Computed values

formula; space group; case; functional; remark; result
clean Ru(0001); -; one impact of a neutral 50 eV Ar atom, impact along the surface normal, aimed at 0.1 Å from the centre of the broadest gap between the top-lying atoms, b = 1.46 Å and b = 1.58 Å relative to two top Ru atoms, slab at 0 K, at the peak of the force on the projectile; PBEsol on r²SCAN geometries; "not checked against measurements; one trajectory, not a mean"; potential energy (relative to the slab at rest and the projectile far away) 23.89 eV
aqueous oxidation of the Si-H bond of SiH-H on an edge of a ten-atom cage cut from silicon and capped with H, as on a (100) face (a cluster model of silicon) by peracetic acid with HF; -; +3 explicit H2O, [preassociated etchant] = 1 M, one-step oxidation; PBE0-D3(BJ)/SMD//B3LYP-D4; this method missed its lab check; "Gibbs energy barrier at 25 °C (largest rise from the reactants or any minimum reached first) 110.2 kJ/mol; log10 of the Eyring rate per bond in s⁻¹ (25 °C, 1 mol/L of preassociated etchant) -6.5"
the second transition state in the aqueous cleavage of the Si-O bond of Si(OH)2F-OSi(OH)3 (a cluster model of SiO2) by F⁻; -; "1 further explicit water, etchant at 1 mol/L, associative path; at this point: Si-O breaks"; B3LYP-D4/C-PCM; -; "Si-O distance (bond to the leaving group) 2.507 Å; magnitude of the imaginary frequency 131 cm-1"
decomposition of Co(CH2CHCH2)(CO)3* to Co(CH2CHCH)(CO)3* + H* over Co/Si-terminated CoSi(100) in the presence of coadsorbed CH2CHCH2 (2.6 nm⁻²); -; lateral cell area: 1.56 nm²; optB88-vdW//rev-vdW-DF2; the same calculation in rev-vdW-DF2 missed its lab check on clean surfaces' barriers; "activation barrier from the adsorbed reactant 0.66 eV; energy of the transition state less that on the clean surface, both relative to the gas 0.53 eV"
α-cristobalite SiO2(101) slab bearing 4.9 single silanols (≡Si-OH) per square nanometer of surface; -; "band of the Si-O stretch of OH bonded to Hf and Si (mixed with the torsion of OH bonded to Si; 2 modes per cell) at the reacting site before the step Hf-O-H* + SiH(NMe2)3 → Hf-O-SiH(NMe2)2* + HNMe2 (earlier: HfCl4 binds at O-H and loses Cl as HCl, then H2O replaces the grafted group's Cl with OH, releasing HCl (three times)), A_cell = 1.6 nm²"; rev-vdW-DF2; such values missed their lab check in r2SCAN+rVV10; harmonic wavenumber (intensity-weighted mean) 821 cm-1
H_i near the a-Al2O3/1L-MoS2 interface; -; 0.1 Å inside 1L MoS2 from interface #2, 1 O neighbours at charge +1, 1 Al neighbours at charge -1; r²SCAN+rVV10; "one site in one model; one charge is only metastable; includes a wider rearrangement of the stack; not converged with the cell's size; its depth differs with its charge; the same calculation in HSE06 missed its lab check"; transition level above valence band of monolayer MoS2 (+1/0) 4.94 eV
clean Al(111); -; "surface Al atom (bonded to 6 Al, and to F of the adsorbate; 0.3 Å above the adsorbate-free surface's top heavy atom) beside reacted SF6 (split into F3S (with no bond to the surface) and 3 × F (on Al)), θ = 0.91 nm⁻²"; RPBE ΔSCF on r²SCAN+rVV10 geometries; "its lab check passed, but had no case like this; other products may be lower"; "core-level Al 2p3/2 binding energy (from the Fermi level, calibrated to one measured line) 72.93 eV; core-level Al 2p3/2 binding-energy shift (relative to the substrate's own line) 0.28 eV"
surface step Al(Me-amd)(CH3)2* → Al(CH3)2* + Me-amd* on the Al/Ru-terminated RuAl(110) surface; -; Me-amd: N,N'-dimethylacetamidinate; rev-vdW-DF2; "this method missed its lab check; further bonds break past the saddle"; "activation barrier from the adsorbed reactant 0.10 eV; energy of the transition state relative to the gas-phase reactant -1.99 eV"
•As≡Ga2Al dangling bond with an added H, near the Al2O3/GaAs(001) interface with As termination; -; interface 2: GaAs(001)/Al2O3, lower GaAs face, As termination, 1.0 Å into GaAs; HSE06 hybrid DFT; "one site in one model; a lower structure may be missing; not checked against measurements"; "binding energy (positive if bound) relative to interstitial H 7.3 Å into the GaAs (Fermi level at the VBM of GaAs) 0.04 eV; binding energy (positive if bound) relative to interstitial H 7.3 Å into the GaAs (Fermi level at mid-gap of GaAs) 0.92 eV; binding energy (positive if bound) relative to interstitial H 7.3 Å into the GaAs (Fermi level at the CBM of GaAs) 1.02 eV"
tetragonal dititanium nitride (Ti2N); P42/mnm, tetragonal; Ir_Ti, rich limits from the elemental reference phases or the onset of spontaneous vacancy formation, neglecting secondary compound phases; optB86b-vdW on r²SCAN geometries; not checked against measurements; "solution energy (Ti-rich, Ir from bulk Ir) 2.26 eV; solution energy (N-rich, Ir from bulk Ir) 0.08 eV"
zinc-blende ZnS; -; v_S, N↑ − N↓ equivalent to 1 μB at q = +1 and 0 μB at q = 0; DD-r²SCAN; one charge is never the lowest (negative U); "transition level above valence band (+1/0) 1.53 eV; transition level below conduction band (+1/0) 2.41 eV"
gaseous Ti(allyl)Cl3; -; name: (allyl)trichlorotitanium; G0W0@ωB97X-D3(BJ)//ωB97X-D3(BJ); not checked against measurements; "binding energy of occupied level 1 (counted from the highest, with levels of like energy grouped) 9.3 eV; binding energy of occupied level 2 (counted from the highest, with levels of like energy grouped) 11.1 eV; binding energy of occupied level 3 (counted from the highest, with levels of like energy grouped) 11.6 eV; binding energy of occupied level 4 (counted from the highest, with levels of like energy grouped) 11.9 eV; binding energy of occupied level 5 (counted from the highest, with levels of like energy grouped) 12.3 eV; binding energy of occupied level 6 (counted from the highest, with levels of like energy grouped) 12.5 eV"
an extra Ir atom in amorphous SiOCN with 11% H; -; charge 0, mean over cells' lowest sites; PBEsol on r²SCAN geometries; "not checked against measurements; the glass is a bond-switching model"; "solution energy (against bulk Ir) 3.04 eV; solution energy (against a free Ir atom) -5.34 eV"
thermal ALD of NiAl on Al-terminated NiAl(100) using Ni(CH2CHCH2)2, Al(CH3)3 and H2 in sequence; -; doses: 10 Pa for 2 s then 100 Pa for 10 s then 100 Pa for 10 s, with 5 s purges; a mean-field microkinetic model on optB88-vdW//rev-vdW-DF2 (worse than guessing on published processes); "this model missed its lab check; growth from the precursor alone may be false; the model has no sink for the precursor's carbon, so any that stays limits growth; no growth of NiAl, with solid C favoured; that may be false, as this functional puts deposition too far uphill"; "net Al growth per cycle (100 °C) 0.00 atoms/nm²; net Ni growth per cycle (100 °C) 0.00 atoms/nm²; net Al growth per cycle (200 °C) 0.015 atoms/nm²; net Ni growth per cycle (200 °C) 0.014 atoms/nm²; net Al growth per cycle (300 °C) 0.00 atoms/nm²; net Ni growth per cycle (300 °C) 0.00 atoms/nm²"
I-doped wurtzite CdSe (P6₃mc) with I on 2.78% of the Se sites (4.9×10²⁰ cm⁻³); -; ordered neutral dopants, r2SCAN+rVV10 lattice parameters of the pristine host, spin-orbit coupling neglected; LAK on r²SCAN geometries; not checked against measurements; "Fermi level above the conduction band edge (undoped host with as many electrons in rigid bands) 1.016 eV; density of states at the Fermi level (undoped host with as many electrons in rigid bands) 1.1e+21 per eV per cm³"
(100) facet of HfF4; -; "ligand transfer F* + BCl3 → Cl* + BFCl2, which hands Cl to a top Hf atom (originally bonded to 6 F; already with 2 Cl in place of as many F), A = 1.52 nm² per surface cell"; HSE06-D3(BJ)//r²SCAN+rVV10; not checked against measurements; adsorption energy before reaction (negative if bound) -0.34 eV
non-crystalline Ga-Zn oxide of metal composition Ga:Zn = 1:1; -; "O atom (bonded to 2 Ga and 1 Zn; 2.99 Å from the defect) at an O vacancy holding one H (charge +1; as H on metal; the missing O was bonded to 2 Ga and 2 Zn; nearest metals Ga at 1.8 Å, Ga at 2.1 Å, Zn at 2.4 Å, Zn at 2.4 Å and Zn at 3.5 Å)"; r2SCAN meta-GGA; "such values missed their lab check; a learned potential made the glass"; "quadrupole coupling C_Q of ¹⁷O 5.70 MHz; field-gradient asymmetry η 0.38"
non-crystalline Ga-Zn oxide of metal composition Ga:Zn = 1:2; -; "Ga atom (bonded to 4 O; 2.89 Å from the defect) at interstitial H (charge -1; as a hydroxyl; nearest metals Zn at 2.2 Å, Zn at 2.4 Å, Zn at 2.4 Å, Zn at 2.4 Å and Zn at 2.7 Å)"; r2SCAN meta-GGA; "not checked against measurements; a learned potential made the glass; metals trap two of the electrons, and in HSE06 such forms are almost never as stable as charge +1; includes a lasting rearrangement of the glass; without the cell's charged background, about 0.2 eV higher per unit of positive charge; with the core hole its sign may differ"; "initial-state Ga 1s binding-energy shift (relative to its element's mean in the defect-free film) -0.35 eV; initial-state Ga 1s binding-energy shift (relative to the same atom without the defect) -0.01 eV"
reaction Cu(hfac)(cod)* → Cu(cyclo[CH2CH2CHCHCH2CHCHCH])(hfac)* + H* on Al-terminated θ-CuAl2(001) precovered with 1.6 hfac per nm²; -; 1.83 nm² cell, cod: 1,5-cyclooctadiene, hfac: hexafluoroacetylacetonate; r²SCAN+rVV10//rev-vdW-DF2; "the same calculation in rev-vdW-DF2 missed its lab check on clean surfaces' barriers; the surface itself rearranges; the layer rearranges into a higher form than its reference, and a lower one may exist; an adsorbed state may be short-lived; it may split as it lands; the barrier may be far too high, as the path may not begin at the reactant's lowest pose; the barrier may be too low, as DFT didn't follow the whole path"; activation barrier from the adsorbed reactant 2.11 eV
uncoated wurtzite-phase ZnO (10-10); -; ordered monolayer of the carboxylic acid C3H6O2 (R-COOH → RCOO* + H*, R = ethyl, H* on a surface anion), Γ = 2.98 molecules nm⁻², 1/cell; r²SCAN+rVV10 on rev-vdW-DF2 geometries; "this kind of calculation missed its lab check; such changes were mostly too negative"; change in work function on coating (the step in the vacuum level, with no band bending) -1.10 eV
homogeneous gas reaction in which MoBr4 oxidatively adds CH3OH to afford MoH(CH3O)Br4; -; -; ωB97X-D3(BJ); -; "reaction entropy at 298 K and 1 bar -155.0 J/(mol K); zero-point contribution to the reaction enthalpy -2.3 kJ/mol"
GaN with SiO2 films on its polar faces; -; "Ga atom (bonded to 1 H at 1.54 Å and 3 N at 1.96 to 2.01 Å; bonded to the added H; 0.6 Å into the GaN from the interface at the Ga face (0001) of GaN) at an O vacancy with added H (charge -1; 0.9 Å into the amorphous SiO2 from the interface at the Ga face (0001) of GaN) in a stack"; HSE06 hybrid DFT; "one small model of the interface; atoms move off their sites"; intrinsic-atomic-orbital (IAO) charge of Ga (ground state) 0.64 e
SiH4* → SiH3* + H* elementary reaction on Si-terminated MnP-type RhSi ((011) facet, axes b < a < c) with an Cl precoverage of 8.8 per nm²; -; lateral cell area: 1.58 nm²; harmonic transition-state theory on r²SCAN+rVV10//rev-vdW-DF2; "the same calculation in rev-vdW-DF2 missed its lab check on clean surfaces' barriers; the saddle is mainly another motion than the bond's breaking"; "log10 of the forward rate constant in s⁻¹ (200 °C) 7.7; log10 of the forward rate constant in s⁻¹ (300 °C) 8.2; log10 of the forward rate constant in s⁻¹ (400 °C) 8.6; log10 of the backward rate constant in s⁻¹ (300 °C, per site at unit coverages) -0.8"
C-type yttrium(III) oxide; -; Hf_Y–N_O center, charge -1, spin 1/2, on the Y site with 6 O at a mean 2.28 Å, about C1 symmetry, nucleus: Y with 6 O at 2.24 to 2.36 Å, 3.8 Å from the atom with the most spin; DD-PBE0 on HSE06 geometries; "hardly checked against measurements for such a metal; the orbital term is left out, and may be large; the isotropic part lacks core polarization"; "isotropic ⁸⁹Y hyperfine coupling a -28.5 MHz; axial ⁸⁹Y hyperfine coupling b (A∥ = a + 2b) -3.22 MHz"
TiF3-NH2 + HO2⁻ in water, Ti-N cleavage with the O-O bond of HO2⁻ preserved (cluster model of the oxidized surface of a nitride of Ti); -; with 3 extra explicit water molecules and 1 M etchant, route where the new group first attaches to the metal; ωB97M-V/SMD//B3LYP-D4; "this method missed its lab check; the metal has fewer neighbors than in many solids, so may react far more easily than its film; the metal may hold too few waters; ωB97M-V's barriers on metals are below measured ones"; "Gibbs energy barrier at 25 °C (largest rise from the reactants or any minimum reached first) 38.4 kJ/mol; log10 of the Eyring rate per bond in s⁻¹ (25 °C, 1 mol/L of etchant) 6.1"
monoclinic Al3N4Y; Cm, monoclinic; Au_Y, ordered compound, μi set to the pure elements; rev-vdW-DF2 with HSE06 band edges; not checked against measurements; "formation energy with Fermi level in mid gap 5.85 eV; most stable charge with Fermi level in mid gap -1 e"
reaction TiCpCl3* → Ti(cyclo[CCHCHCHCH])Cl3* + H* on Si/Ti-terminated C54-TiSi2(131) (axes a < b < c); -; -; r²SCAN+rVV10//rev-vdW-DF2; "the same calculation in rev-vdW-DF2 missed its lab check; the barrier may be too low, as DFT didn't follow the whole path; a much lower path may exist; it probably has a faster way to split"; "activation barrier from the adsorbed reactant 1.66 eV; energy of the transition state relative to the gas-phase reactant -1.25 eV"
non-crystalline In-Zn oxide of metal composition In:Zn = 1:3; -; O atom (neighbours Zn at 1.95 Å (which has 4 O), Zn at 1.96 Å (4 O), In at 2.10 Å (5 O), Zn at 2.14 Å (4 O)), defect-free quenched configuration #6, spectral broadening 1 eV, measured ZnO peak used as the energy calibration standard; LAK with a full core hole on r²SCAN geometries; "such values missed their lab check; a learned potential made the glass"; "onset of the O K-edge absorption (where the cross-section reaches 0.25 Mb) 531.65 eV; centroid of the O K-edge absorption (over 528 to 548 eV) 538.40 eV; peak energy of the O K-edge absorption (1st of 3 peaks) 535.1 eV; peak energy of the O K-edge absorption (2nd of 3 peaks) 536.7 eV; peak energy of the O K-edge absorption (3rd of 3 peaks) 539.6 eV"
non-crystalline Ga-Zn oxide of metal composition Ga:Zn = 1:5; -; "O atom (bonded to 1 Ga and 3 Zn; 3.80 Å from the defect) at interstitial H (charge -1; as a hydroxyl; nearest metals Zn at 2.4 Å, Zn at 2.5 Å, Zn at 2.6 Å, Zn at 2.6 Å and Zn at 2.8 Å)"; HSE06 on r²SCAN geometries; "such values missed their lab check; a learned potential made the glass; it may ionize in a larger cell; metals trap two of the electrons, and in HSE06 such forms are almost never as stable as charge +1; includes a lasting rearrangement of the glass"; quadrupole coupling C_Q of ¹⁷O 3.28 MHz
Ti5Si3; P63/mcm; H migration by the interstitial mechanism, no tunneling, in the fastest direction, along [001], under 1 bar of H2, as if the solution stayed dilute and no compound formed; RPBE + harmonic transition-state theory on rescaled r²SCAN geometries and vibrations; "not checked against measurements; beyond the dilute limit, so only a formal value"; "log10 of the permeability in atoms/(m s) (100 °C) 19.2; log10 of the permeability in atoms/(m s) (400 °C) 18.9"
amorphous MgSiO3; -; one N2 molecule; r²SCAN on r²SCAN+rVV10 geometries; "not checked against measurements; a learned potential made the glass; in some cells a lower path may be missing, or the top is approximate, as no saddle converged, or counted from a lower form of the glass, or one of the path's saddles is unconfirmed, so the barrier may be too low"; "barrier to permeation (highest point of the easiest path through the glass, relative to the free gas, median over 5 cells) 3.30 eV; barrier to diffusion (highest point of the easiest path through the glass, relative to the lowest site, median over 5 cells) 3.21 eV"
p(2×1)-O/Mo(110) (0.5 ML, threefold hollow); -; "surface Mo atom (bonded to O and 10 Mo, and to O of the adsorbate; 1.1 Å below the adsorbate-free surface's top heavy atom) beside reacted dicobalt hexacarbonyl tert-butylacetylene (rearranged), θ = 0.55 nm⁻²"; r²SCAN+rVV10; other products may be lower; "bond length Mo-O 2.04 Å; shortest bond length Mo-Mo 2.62 Å; longest bond length Mo-Mo 3.20 Å; bond length Mo-O (to the adsorbate) 2.11 Å"